Formula & Case & Method & Remark & Result \\
\hline
hydrogen-terminated 4H-SiC(0001) with one Si-H bond per top-layer Si atom & etch step (*C)3Si• + HF(g) → (*C)3SiF + H(g) (the dangling bond taking F from HF), computational cell spanning 0.98 nm² in the surface plane & rev-vdW-DF2//r2SCAN+rVV10 & not checked against measurements; includes a rearrangement after desorption; on the hexagonally stacked one of this polytype's two terraces & desorption energy E_des of the volatile product -0.07 eV \\
AlN(10-10) surface with one terminal Al-F bond per top-layer Al and one terminal N-H bond per top-layer N & etch step *Al + *NH2 + HBr(g) → *Al-Br + NH3(g) (HBr turning NH2 into NH3; once the site has reacted with 1 HBr), computational cell spanning 0.93 nm² in the surface plane & RPBE//r2SCAN+rVV10 & not checked against measurements; includes a rearrangement after desorption; includes the relief of any strain from the step before; the reference surface relaxed to a lower form & desorption energy E_des of the volatile product -2.57 eV \\
pristine InP(110) surface & etch step *PH2 + *PH → *P + PH3(g) (PH3 forming from PH2 and a neighbouring PH; once the site has reacted with 3 HF), simulation cell with a 1.47 nm² cross-section parallel to the surface & rev-vdW-DF2//r2SCAN+rVV10 & not checked against measurements; a better way to the gas may need less; the reference surface relaxed to a lower form & ΔE_des of the gaseous product 0.88 eV \\
NH2/NH-terminated β-Si3N4(0001) (6.0 and 6.0 nm⁻², respectively) & reaction N-H* + Mg(EtCp)2 → N-Mg(EtCp)* + EtCpH (first ligand exchange), calculated in a cell of 1.50 square nanometers & HSE06-D3(BJ)//r2SCAN+rVV10 with a ωB97M-V cluster correction & not checked against measurements; includes a rearrangement after desorption & volatile by-product desorption energy -0.05 eV \\
clean MgO(100) & etch step *Mg + *OH + HCl(g) → *Mg-Cl + H2O(g) (HCl turning OH into H2O; once the site has reacted with 1 HCl), computational cell spanning 1.41 nm² in the surface plane & RPBE//r2SCAN+rVV10 & not checked against measurements; includes a rearrangement after desorption; the product is barely a minimum & desorption energy E_des of the volatile product -0.17 eV \\
α-cristobalite SiO2(101) with 4.9 single silanols per nm² & etch step (*O)3SiF + HF(g) + NH3(g) → (*O)2SiF2 + *OH + NH3(g) (HF breaking the Si-O back bond, with NH3 as the proton's relay), 1.63 nm² cell & r2SCAN+rVV10 & not checked against measurements; a better way to the gas may need less & ΔE_des of the gaseous product 0.67 eV \\
(10-14)-oriented MgCl2 surface & ligand transfer Cl* + HI → I* + HCl, which hands I to a top Mg atom (originally bonded to 5 Cl), simulation cell with a 1.56 nm² cross-section parallel to the surface & ωB97M-V//r2SCAN+rVV10 & not checked against measurements; includes a rearrangement after desorption & ΔE_des of the gaseous product -0.16 eV \\
hydroxylated monoclinic ZrO2 (-111) with terminal OH, bridging OH and H2O densities of 2.3, 2.3 and 2.3 nm⁻² respectively & reaction O-H* + Zr(NMe2)4 → O-Zr(NMe2)3* + HNMe2 (first ligand exchange), cell cross-section 1.33 nm² parallel to the surface & HSE06-D3(BJ)//r2SCAN+rVV10 & not checked against measurements; includes a rearrangement after desorption; other bonds change too & energy of desorption of the gaseous product -0.28 eV \\
Ta(110) with a terrace F density of 7.3 per nm² & etch step *TaF3 + *F → TaF4(g) (the Ta is an adatom, and takes F from the terrace), simulation cell with a 1.23 nm² cross-section parallel to the surface & rev-vdW-DF2//r2SCAN+rVV10 & not checked against measurements; the open-shell product is less sure & ΔE_des of the gaseous product 2.43 eV; product desorption energy, starting from its lowest-energy adsorption mode found 3.16 eV \\
amorphous InGaZnO4 with 6.9 OH per nm² & etch step *Zn + *OH + HF(g) → *Zn-F + H2O(g) (HF turning OH into H2O, with its F going to Zn), 1.16 nm² cell & ωB97M-V//r2SCAN+rVV10 & not checked against measurements; a better way to the gas may need less; one patch of a glass that a learned potential made; the surface is metastable, as it has a lower form & ΔE_des of the gaseous product 1.50 eV \\
RuAl(110) with 9.0 F per nm² on its terrace & etch step *RuF3 + *F → RuF4(g) (the Ru is an adatom, and takes F from the terrace), 1.00 nm² cell & RPBE//r2SCAN+rVV10 & not checked against measurements; its electronic state is in doubt; other bonds change too; r2SCAN+rVV10's magnetism here may be an artefact; the open-shell product is less sure & product desorption energy, starting from its lowest-energy adsorption mode found 2.09 eV \\
W(110) with a terrace Br density of 3.5 per nm² & etch step *WBr4 + *Br → WBr5(g) (the W is an adatom, and takes Br from the terrace), simulation cell with a 1.13 nm² cross-section parallel to the surface & RPBE//r2SCAN+rVV10 & not checked against measurements; a structure isn't fully relaxed; other bonds change too; the open-shell product is less sure & product desorption energy, starting from its lowest-energy adsorption mode found 3.48 eV \\
otherwise unpassivated GaN(10-10) surface & reaction Al(CH3)2* + H* → AlCH3* + CH4(g) (elimination from an adsorbed fragment; the group's CH3 leaves with the other site's H) at two bonded surface atoms (Ga-H and N-Al(CH3)2), cell cross-section 1.32 nm² parallel to the surface & r2SCAN+rVV10 & not checked against measurements; the surface rearranged as it relaxed & energy of desorption of the gaseous product 0.29 eV \\
Ge(111) with a full layer of H, one on each top Ge atom & etch step (*Ge)SiCl3 + Cl(g) → *Ge• + SiCl4(g) (Cl• breaking the last Si-Ge back bond, from the Si side), simulation cell with a 1.25 nm² cross-section parallel to the surface & HSE06-D3(BJ)//r2SCAN+rVV10 & not checked against measurements; its electronic state is in doubt & ΔE_des of the gaseous product 0.43 eV \\
(110)-oriented silicon in which every top surface atom carries one H atom & etch step (*Si)(*SiH)2SiH + Br(g) → (*Si)(*SiH)2Si• + HBr(g) (Br• taking H), computational cell spanning 1.25 nm² in the surface plane & HSE06-D3(BJ)//r2SCAN+rVV10 with a CCSD(T) cluster correction & not checked against measurements & desorption energy E_des of the volatile product 0.13 eV \\
hydroxylated bixbyite Y2O3(111), with 3.1 bridging OH per nm² & reaction O-H* + O-Y(MeCp)2* → (O)2Y(MeCp)* + MeCpH (later ligand exchange; following O-H* + Y(MeCp)3 → O-Y(MeCp)2* + MeCpH; the grafted Y is bonded to one O and one OH of the surface), 1.94 nm² cell & r2SCAN+rVV10 & not checked against measurements & volatile by-product desorption energy 0.06 eV \\
hydroxylated α-Al2O3(0001) with 5.1 terminal and 5.1 bridging OH per nm² & reaction O-H* + InMe3 → O-InMe2* + CH4 (first ligand exchange), calculated in a cell of 1.37 square nanometers & rev-vdW-DF2//r2SCAN+rVV10 & not checked against measurements; includes a rearrangement after desorption & volatile by-product desorption energy -0.42 eV \\
clean InAs(110) & etch step *In + *AsH2 + HBr(g) → *In-Br + AsH3(g) (HBr turning AsH2 into AsH3; once the site has reacted with 2 HBr), computational cell spanning 1.57 nm² in the surface plane & rev-vdW-DF2//r2SCAN+rVV10 & not checked against measurements; a better way to the gas may need less; includes a rearrangement after desorption & desorption energy E_des of the volatile product -0.22 eV \\
hydroxylated monoclinic HfO2(-111), with 2.3 terminal OH and 2.3 bridging OH per nm² & reaction O-H* + O-SiH3* → (O)2SiH2* + H2 (later ligand exchange; following O-H* + SiH3(NiPr2) → O-SiH3* + HNiPr2; the grafted Si is bonded to two O of the surface), 1.31 nm² cell & RPBE//r2SCAN+rVV10 & not checked against measurements; includes a rearrangement after desorption & volatile by-product desorption energy -0.52 eV \\